DFT results

When Rb2PaAt6 (Fm-3m) is calculated with hybrid DFT (HSE06), the computed smallest direct band-gap energy E$_g$,dir is 3.17 eV.

When CdCr$_2$(P$_2$O$_7$)$_2$ (P-1, no. 2) is calculated with hybrid DFT (HSE06), the computed smallest direct band-gap energy E$_g$,dir is 4.48 eV.

We ran hybrid DFT (HSE06) on In$_2$P$_2$O$_7$ (P2$_1$/c, no. 14) and found that its computed smallest direct band-gap energy E$_g$,dir is 4.87 eV and its computed E$_{gap}$ with SO coupling is 4.82 eV.

We ran hybrid DFT (HSE06) on NaMoSi2O6 (C2/c) and found that its computed smallest direct band-gap energy E$_g$,dir is 3.79 eV.

In the lab, MgTiO3 (R-3) shows a band gap of 3.7 eV (geikielite) and a band gap of 3.7 eV (298 K). We ran hybrid DFT (HSE06) on geikielite (magnesium titanate) and found that its computed smallest direct band-gap energy E$_g$,dir is 5.33 eV and its computed E$_{gap}$ with SO coupling is 5.31 eV.

We ran hybrid DFT (HSE06) on CsYBeF6 (P21/m) and found that its computed smallest direct band-gap energy E$_g$,dir is 9.84 eV and its computed E$_{gap}$ with SO coupling is 9.82 eV.

We ran hybrid DFT (HSE06) on Ba$_3$B$_2$Se$_6$ (C2/m, no. 12) and found that its computed smallest direct band-gap energy E$_g$,dir is 2.66 eV and its computed E$_{gap}$ with SO coupling is 2.54 eV.

We ran hybrid DFT (HSE06) on RbBe$_2$InF$_8$ (C2/m, no. 12) and found that its computed smallest direct band-gap energy E$_g$,dir is 7.52 eV and its computed E$_{gap}$ with SO coupling is 7.45 eV.

When TlRu(PO$_4$)$_2$ (R-3, no. 148) is calculated with hybrid DFT (HSE06), the computed smallest direct band-gap energy E$_g$,dir is 1.36 eV.

We ran hybrid DFT (HSE06) on Ba2TiS4 (I4/mmm) and found that its computed smallest direct band-gap energy E$_g$,dir is 0.82 eV, its computed E$_{gap}$ with SO coupling is 0.63 eV and its computed smallest direct gap including spin–orbit coupling (SOC) is 0.78 eV.

We ran hybrid DFT (HSE06) on In$_2$NpCl$_6$ (P4$_2$/mnm, no. 136) and found that its computed smallest direct band-gap energy E$_g$,dir is 1.81 eV.

When BiPtGaO$_6$ (P-31c, no. 163) is calculated with hybrid DFT (HSE06), the computed smallest direct band-gap energy E$_g$,dir is 0.61 eV, the computed E$_{gap}$ with SO coupling is 0.13 eV and the computed smallest direct gap including spin–orbit coupling (SOC) is 0.45 eV.

We ran hybrid DFT (HSE06) on K$_3$ScCl$_6$ (P2$_1$/c, no. 14) and found that its computed smallest direct band-gap energy E$_g$,dir is 5.60 eV and its computed E$_{gap}$ with SO coupling is 5.59 eV.

When ZnScInF$_6$ (P312, no. 149) is calculated with DFT (r2SCAN), the computed smallest direct band-gap energy E$_g$,dir is 4.27 eV.

We ran hybrid DFT (HSE06) on CsGdCuS3 (Cmcm) and found that its computed smallest direct band-gap energy E$_g$,dir is 0.96 eV.

When MgUCl6 (C2/m) is calculated with r2SCAN+rVV10, the computed smallest direct band-gap energy E$_g$,dir is 1.05 eV.

We ran hybrid DFT (HSE06) on Ca$_3$GeSe$_4$ (Pmm2, no. 25) and found that its computed smallest direct band-gap energy E$_g$,dir is 1.51 eV and its computed E$_{gap}$ with SO coupling is 1.44 eV.

We ran hybrid DFT (HSE06) on PuCl4F (I4/m) and found that its computed smallest direct band-gap energy E$_g$,dir is 2.19 eV.

When SrBi$_2$PtO$_6$ (R3, no. 146) is calculated with hybrid DFT (HSE06), the computed smallest direct band-gap energy E$_g$,dir is 2.62 eV, the computed E$_{gap}$ with SO coupling is 2.31 eV and the computed smallest direct gap including spin–orbit coupling (SOC) is 2.38 eV.

We ran hybrid DFT (HSE06) on Pb$_4$P$_6$N$_{12}$S (I-43m, no. 217) and found that its computed smallest direct band-gap energy E$_g$,dir is 3.29 eV, its computed E$_{gap}$ with SO coupling is 2.94 eV and its computed smallest direct gap including spin–orbit coupling (SOC) is 3.10 eV.

When Y(OH)2Br (P21/m) is calculated with hybrid DFT (HSE06), the computed smallest direct band-gap energy E$_g$,dir is 5.17 eV, the computed E$_{gap}$ with SO coupling is 5.04 eV and the computed smallest direct gap including spin–orbit coupling (SOC) is 5.04 eV.

When Na3U2TaN6 (C2/m) is calculated with hybrid DFT (HSE06), the computed smallest direct band-gap energy E$_g$,dir is 2.33 eV.

When BaAg2SiTe2S2 (C2) is calculated with r2SCAN+rVV10, the computed smallest direct band-gap energy E$_g$,dir is 0.85 eV and the computed E$_{gap}$ with SO coupling is 0.85 eV.

When NaGeSbO$_5$ (C2/c, no. 15) is calculated with hybrid DFT (HSE06), the computed smallest direct band-gap energy E$_g$,dir is 4.14 eV, the computed E$_{gap}$ with SO coupling is 4.14 eV and the computed smallest direct gap including spin–orbit coupling (SOC) is 4.14 eV.